Calculated properties

crystal; system; functional; remark; result
MgPSe3/SnS vdW heterojunction; -; r2SCAN+rVV10 with HSE06 band edges; this method failed a lab check: barrier for holes; hole barrier from SnS into MgPSe3 1.525 eV
Pd substituting for Ti at the TiSi(010)/Si(110) interface; 1.59×10¹⁴/cm²; DFT-r2SCAN; "another sort of site lies lower; a nearly equal site gives another shift; an idealized interface; this method failed its lab check"; "electron Schottky barrier height 0.28 eV; p-type Schottky barrier height 0.50 eV"
cubic Ac(110)/rhombohedral AlF3(10-14); -; r2SCAN+rVV10; -; "shortest interfacial contact distance 2.46 Å; interface dipole potential -2.93 eV"
hexagonal C(0001)/hexagonal WS2(0001); -; r2SCAN+rVV10; -; "shortest interfacial contact distance 3.39 Å; interface dipole potential -0.26 eV"
cubic HfN(100)/monoclinic TaON(11-1) stack; -; r2SCAN+rVV10 with HSE06 band edges; this method failed a lab check: a barrier's change between two metals on one substrate; "Schottky barrier height for electrons 0.13 eV; Schottky barrier height for holes 2.94 eV"
GaN covered by a-Be0.7B0.3O0.84N0.21; -; r2SCAN with hybrid band edges; a learned potential made the glass; hole tunneling barrier 0.688 eV
I-43d Th3P4(100) on Fm-3m CaTe(100); -; r2SCAN+rVV10 with HSE06 band edges; -; "hole barrier from Th3P4 into CaTe 0.42 eV; electron barrier from CaTe into Th3P4 -1.06 eV"
cubic YZn(100)/tetragonal ZnP2(001); -; r2SCAN+rVV10; this method failed a lab check: work of separation; work per unit area to separate the interface into two free surfaces 2.08 J/m²
PdCu3/3C-SiC(100) Schottky contact; -; r2SCAN with HSE06 band edges; this method failed its lab check; "Schottky barrier height for electrons 0.68 eV; Schottky barrier height for holes 1.55 eV"
1L-GeS contacted by IrTe2; -; r2SCAN+rVV10; -; "unrelaxed W_sep 0.354 J/m²; interfacial separation d_int 3.191 Å; work function Φ of the contact 5.094 eV; vacuum-level shift ΔE_vac upon sheet adsorption -0.206 eV"
cubic HfO2(110) on a cubic AlSb(110) substrate; -; r2SCAN+rVV10 with HSE06 band edges; -; "hole barrier from HfO2 into AlSb -4.10 eV; electron barrier from AlSb into HfO2 -0.22 eV"
P63/mmc GaS(0001) on Pnnm FeP2(010); -; r2SCAN+rVV10; -; "work per unit area to separate the interface into two free surfaces 0.26 J/m²; shortest interfacial contact distance 3.35 Å; interface dipole potential -0.10 eV"
4H-SiC covered by a-P0.6Hf0.4O1.97N0.22; -; DFT-r2SCAN; a learned potential made the glass; "mass density of the insulator 3.982 g/cm³; ε_inf (insulator) 2.602"
tetragonal TiAlN2(001) [rock salt (100)]/tetragonal CdSnP2(100); -; r2SCAN+rVV10; this method failed a lab check: work of separation; work per unit area to separate the interface into two free surfaces 1.23 J/m²
Tm/InAlAs2(110) Schottky contact; -; r2SCAN with HSE06 band edges; "this method failed a lab check: a barrier's change between two contacts on one III–V crystal; this method failed a lab check: a barrier's change between two nitrides or other such compounds on Si or Ge; 4f levels left out"; "Schottky barrier height for electrons 0.29 eV; Schottky barrier height for holes 1.07 eV"
InAlAs2 covered by a-CaO; -; r2SCAN with hybrid band edges; "a learned potential made the glass; this method failed its lab check"; "electron tunneling barrier 1.301 eV; hole tunneling barrier 2.106 eV"
MgSe/Cd0.8125Hg0.1875S interface (substrate: InP(001)); -; HSE06 + spin-orbit coupling; -; "electron barrier from MgSe into Cd0.8125Hg0.1875S -1.456 eV; hole barrier from MgSe into Cd0.8125Hg0.1875S -0.341 eV; calculated band gap of MgSe 3.524 eV; calculated band gap of Cd0.8125Hg0.1875S 1.727 eV"
BeCu/3C-SiC(100) Schottky contact; -; DFT-r2SCAN; -; interface energy 2.09 J/m²
orthorhombic VB(111)/rhombohedral PdCoO2(01-12); -; r2SCAN+rVV10; -; "work per unit area to separate the interface into two free surfaces 3.10 J/m²; shortest interfacial contact distance 1.46 Å; work function difference (VB minus PdCoO2) -0.32 eV"
crystalline V3WN4 on amorphous ZrO2 with 7 O/nm² between them; -; DFT-r2SCAN; a learned potential made the glass; electrode work function (WF) after interface cleavage 6.560 eV
Al0.6875In0.3125P/GaAs interface (substrate: In0.5625Ga0.4375P(001)); -; HSE06 + spin-orbit coupling; -; "electron barrier from Al0.6875In0.3125P into GaAs -0.036 eV; hole barrier from Al0.6875In0.3125P into GaAs -0.766 eV; calculated band gap of Al0.6875In0.3125P 2.017 eV; calculated band gap of GaAs 1.215 eV"
crystalline MoTi on amorphous ZrO2; -; DFT-r2SCAN; "a learned potential made the glass; this method failed its lab check"; effective work function of the metal on the dielectric 3.657 eV
cubic YSe(100)/rhombohedral InSe(0001); -; r2SCAN+rVV10; -; "shortest interfacial contact distance 2.82 Å; interface dipole potential -2.05 eV"
cubic LaMg2(111)/orthorhombic MoGe2(001); -; r2SCAN+rVV10; -; "work per unit area to separate the interface into two free surfaces 2.81 J/m²; shortest interfacial contact distance 2.72 Å; work function difference (LaMg2 minus MoGe2) -2.20 eV"
P-421c Pd4S(110) on R32 Ni3Se2(10-11); -; r2SCAN+rVV10; -; "work per unit area to separate the interface into two free surfaces 2.03 J/m²; shortest interfacial contact distance 2.40 Å; work function difference (Pd4S minus Ni3Se2) 0.05 eV"
cubic LaH2(110)/tetragonal Bi2OS2(001); -; r2SCAN+rVV10; this method failed a lab check: work of separation; work per unit area to separate the interface into two free surfaces 1.85 J/m²
P63mc GaN(10-10) on I41/amd TaBO4(110); -; r2SCAN+rVV10 with HSE06 band edges; -; "hole barrier from GaN into TaBO4 2.88 eV; electron barrier from TaBO4 into GaN 0.79 eV"
tetragonal HfO2(100)/trigonal GeO2(10-11); -; r2SCAN+rVV10; -; "shortest interfacial contact distance 1.75 Å; interface dipole potential -1.74 eV"
Lu5Si3/Si(100) Schottky contact, with interfacial In; -; r2SCAN with HSE06 band edges; this method failed its lab check; "Schottky barrier height for electrons 0.27 eV; Schottky barrier height for holes 0.85 eV"
cubic FeSi(110)/monoclinic SrBi2O4(100); -; r2SCAN+rVV10; -; "work per unit area to separate the interface into two free surfaces 0.61 J/m²; shortest interfacial contact distance 1.81 Å; interface dipole potential 2.99 eV"
film of crystalline MoZr on a-ZrO2, with 7 interfacial O atoms per nm²; -; DFT-r2SCAN; "a learned potential made the glass; this method failed its lab check"; effective work function of the metal on the dielectric 3.774 eV
Sb in place of Ge or Si at the interface of Si0.75Ge0.25 on Si(110); 0.6×10¹⁴ per cm²; DFT-r2SCAN; the alloy is an ordered stand-in; "interface segregation energy E_seg with respect to bulk Si -0.02 eV; interface segregation energy with respect to a bulk-like site in Si0.75Ge0.25 0.02 eV"